formula; space group; functional; result
anatase TiO2; -; the study of doping limits (r²SCAN, against HSE06's band edges); "depth of the n-type pinning level below the bottom of the conduction band -0.938 eV; p-type Fermi-level pinning energy above the valence-band maximum 1.74 eV"
ZnSnAsP; I212121; G0W0 from r²SCAN; calculated G₀W₀ gap 1.20 eV